First-principles data

amorphous indium gallium zinc oxide with an atomic ratio of In:Ga:Zn = 1:3:6, O atom (neighbours Ga at 1.85 Å (which has 3 O), Zn at 1.96 Å (4 O), In at 2.14 Å (5 O); 3.1 Å from the defect) at an O vacancy holding one H (charge 0; as H on metal; the missing O was bonded to 1 Ga and 3 Zn; nearest metals Zn at 1.6 Å, Ga at 1.8 Å, Zn at 2.2 Å, Zn at 2.7 Å and Zn at 3.5 Å) by HSE06 on r2SCAN geometries (remark: a learned potential made the glass; this form is never the stable one in HSE06) => net s spin on the atom (in its PAW sphere) 0.009 electrons, net p spin on the atom (in its PAW sphere) 0.068 electrons